Calculated properties

Formula  Space group  Theory  Density of states at the Fermi level [per eV per atom]
tetragonal NiZr2N2  #139  DFT-r2SCAN  0.40
tetragonal SrAg3Au  #107  DFT-r2SCAN  0.41
orthorhombic Ca5LaTl6  #65  DFT-r2SCAN  0.50
Rh12IrPt3  P4/mmm  DFT-r2SCAN  1.35
hexagonal HfPdIn  #190  DFT-r2SCAN  0.36
monoclinic Ni3Pd4  #12  DFT-r2SCAN  1.01
Sc2ZrFe  Imm2  DFT-r2SCAN  0.96
rhombohedral FeRh2Pd  #166  DFT-r2SCAN  1.30
hexagonal Ti2FeGa3  #194  DFT-r2SCAN  0.64
Rb7RhO6  Ibam  DFT-r2SCAN  0.60
tetragonal Ta6WRh  #139  DFT-r2SCAN  0.58
monoclinic Y2PtZn2  #12  DFT-r2SCAN  0.69
Y2GaAlC  P4/mmm  DFT-r2SCAN  0.22
orthorhombic TaRuZn  #63  DFT-r2SCAN  0.36
rhombohedral Y2Ru3Si  #166  DFT-r2SCAN  0.81
monoclinic Co3Se2S2  #12  DFT-r2SCAN  0.022